Computed values

second transition state in the aqueous oxidation of the Si-Sb bond of SiH2(OH)-SbH2 (a cluster model of antimony-doped silicon) by peracetic acid, 3 further explicit waters, etchant at 1 mol/L, multistep oxidation; at this point: Sb-O forms, Si-Sb breaks, O-O breaks and 2 H transfers by ωB97M-V/SMD//B3LYP-D4 -> Wiberg bond order between the central Si and the leaving Sb 0.77, net atomic charge of the silicon centre from intrinsic atomic orbitals 0.95 e, IAO charge on the leaving Sb 0.10 e
the intermediate in the aqueous oxidation of the Si-Sb bond of Si(OH)3-SbH2 (a cluster model of antimony-doped silicon) by H2O2, 3 further explicit waters, etchant at 1 mol/L, multistep oxidation; at this point: adduct by ωB97M-V/SMD//B3LYP-D4 -> Wiberg bond order between the central Si and the leaving Sb 0.82, net atomic charge of the silicon centre from intrinsic atomic orbitals 1.53 e, IAO charge on the leaving Sb 0.06 e